[DFT-r2SCAN] Ba2CoRhGa6 [R-3m, #166]: ρλ along the worst axis = 37.1 ×10⁻¹⁶ Ω m²
[DFT-r2SCAN] ZrTiSnC [P-3m1, #164]: ρλ along the worst axis = 57.5 ×10⁻¹⁶ Ω m²
[DFT-r2SCAN] YRhPt2Si2 [P-3m1, #164]: ρλ along the worst axis = 61.9 ×10⁻¹⁶ Ω m²
[DFT-r2SCAN] TiTaSi [Fddd, #70]: ρλ along the worst axis = 34.1 ×10⁻¹⁶ Ω m²
[DFT-r2SCAN] NaLi2Ru6O12 [P-6, #174]: ρλ along the worst axis = 327 ×10⁻¹⁶ Ω m², spin polarization P of the electric current = -35 %
[DFT-r2SCAN] Ti2Rh5Au [Pbam]: ρλ along the worst axis = 15.1 ×10⁻¹⁶ Ω m²
[DFT-r2SCAN] AgIn2Ga9 [P4/mmm, #123]: ρλ along the worst axis = 11.6 ×10⁻¹⁶ Ω m²
[DFT-r2SCAN] Zr2Pd3Zn [P4mm, #99]: ρλ along the worst axis = 25.3 ×10⁻¹⁶ Ω m²
[DFT-r2SCAN] Ta3Fe [P21/m]: ρλ along the worst axis = 32.7 ×10⁻¹⁶ Ω m², spin polarization P of the electric current = -16 %
[DFT-r2SCAN] Ba4CeRh3O12 [C2/m]: ρλ along the worst axis = 112 ×10⁻¹⁶ Ω m², spin polarization P of the electric current = -90 %
[DFT-r2SCAN] MnCuAu4 [P4/mmm, #123]: ρλ along the worst axis = 16.8 ×10⁻¹⁶ Ω m²
[DFT-r2SCAN] Sc8CS4 [R-3m, #166]: ρλ along the worst axis = 55.8 ×10⁻¹⁶ Ω m²
[DFT-r2SCAN] Ca2Au5Ga4 [Fmmm, #69]: ρλ along the worst axis = 22.0 ×10⁻¹⁶ Ω m²
[DFT-r2SCAN] Y12Cu5Sn [Immm, #71]: ρλ along the worst axis = 53.7 ×10⁻¹⁶ Ω m², spin polarization P of the electric current = 22 %
[DFT-r2SCAN] MgCu2In2 [P-3m1, #164]: ρλ along the worst axis = 18.5 ×10⁻¹⁶ Ω m²
[DFT-r2SCAN] La2Pt6Si [C2/m, #12]: ρλ along the worst axis = 24.8 ×10⁻¹⁶ Ω m²
[r2SCAN+rVV10] CuSbTe3 [P21/m, #11]: ρλ along the worst axis = 83.8 ×10⁻¹⁶ Ω m²
[DFT-r2SCAN] BaSr4 [R-3m, #166]: ρλ along the worst axis = 98.5 ×10⁻¹⁶ Ω m²
[DFT-r2SCAN] CrFeB [Ima2]: ρλ along the worst axis = 30.9 ×10⁻¹⁶ Ω m²
[r2SCAN+rVV10] La4AsSe3 [Cmmm]: ρλ along the worst axis = 18.1 ×10⁻¹⁶ Ω m²
[DFT-r2SCAN] La2CuAu [P21/m]: ρλ along the worst axis = 20.4 ×10⁻¹⁶ Ω m²
[DFT-r2SCAN] La4RhIr2 [C2/m, #12]: ρλ along the worst axis = 22.7 ×10⁻¹⁶ Ω m²
[DFT-r2SCAN] L10 MnIr [P4/mmm]: ρλ along the worst axis = 15.5 ×10⁻¹⁶ Ω m²
[DFT-r2SCAN] CaRh2Zn9 [I41/amd]: ρλ along the worst axis = 18.4 ×10⁻¹⁶ Ω m²
[DFT-r2SCAN] Sc3Ni4Sn2 [P-3m1]: ρλ along the worst axis = 23.7 ×10⁻¹⁶ Ω m²
[r2SCAN+rVV10] Sr2RhPd3Bi4 [P-4m2, #115]: ρλ along the worst axis = 93.7 ×10⁻¹⁶ Ω m²
[DFT-r2SCAN] ScTa2O6 [P321, #150]: ρλ along the worst axis = 98.9 ×10⁻¹⁶ Ω m², spin polarization P of the electric current = 77 %
[DFT-r2SCAN] Sc3Mg3In2 [Amm2, #38]: ρλ along the worst axis = 80.2 ×10⁻¹⁶ Ω m²
[DFT-r2SCAN] Co3InSn5 [C2/m, #12]: ρλ along the worst axis = 44.9 ×10⁻¹⁶ Ω m², spin polarization P of the electric current = 90 %
[DFT-r2SCAN] SrPdZn2Ge [Imm2, #44]: ρλ along the worst axis = 18.2 ×10⁻¹⁶ Ω m²
[DFT-r2SCAN] Sc2Ag [Cmcm, #63]: ρλ along the worst axis = 17.1 ×10⁻¹⁶ Ω m²
[r2SCAN+rVV10] Ba2CaInTe5 [Cmc21]: ρλ along the worst axis = 94.8 ×10⁻¹⁶ Ω m²